Task: estimate the r2SCAN+rVV10 result for CaMg2As2(0001) on top of hexagonal CdSe(0001)A.
Answer: W_sep 1.09 J/m², minimum interfacial distance 2.65 Å and interface dipole (ID) -0.834 eV

Q: What does r2SCAN+rVV10 give for MnIr(101) on top of MgSe(100)?
A: The minimum interfacial distance is 2.59 Å and the interface dipole (ID) is 1.63 eV.

Task: estimate the a dielectric-dependent hybrid + spin-orbit coupling result for the β-(AlxGa1−x)2O3 (x = 0.625)/β-(AlxGa1−x)2O3 (x = 0.125) heterojunction, coherently strained to (001)-oriented β-Al1.25Ga0.75O3.
Answer: ΔEc (β-Al0.25Ga1.75O3 relative to β-Al1.25Ga0.75O3) -1.03 eV, computed band gap of β-Al1.25Ga0.75O3 6.70 eV and computed band gap of β-Al0.25Ga1.75O3 5.49 eV

Task: estimate the DFT-r2SCAN result for Sc3MnC3 (space group Cmcm).
Answer: largest atomic magnetic moment 1.09 μB, saturation magnetisation μ_0M_s 0.00 T, abs((N_↑ − N_↓)/(N_↑ + N_↓)) at EF 0.00 % and energy advantage of parallel spin alignment over the best alternative arrangement -40 meV per magnetic atom